{"compound": "Hf5ZrN6", "space_group": "P4/mmm", "method": "PBE", "remark": "doubtful: it includes the strain energy of another functional's geometry", "ΔE_f [eV per atom]": -1.81}
{"compound": "cubic PbZrO3", "space_group": "Pm-3m", "method": "LDA", "ΔE_f [eV per atom]": -2.78}
{"compound": "HfCl3", "space_group": "P6_3/mcm", "experiment": "HfCl3 (phase not stated): formation enthalpy = -195 kcal/mol, or -2.11 eV/atom (298 K)", "method": "LDA", "remark": "doubtful: it includes the strain energy of another functional's geometry", "ΔE_f [eV per atom]": -1.92}
{"compound": "ZrWO5", "space_group": "Pm", "method": "PBEsol", "hole effective mass (harmonic mean over directions) [m_0]": 1.970}